First-principles data

At the PBEsol level, HfNbC2 in Pmmn shows an E_f of -0.83 eV/atom.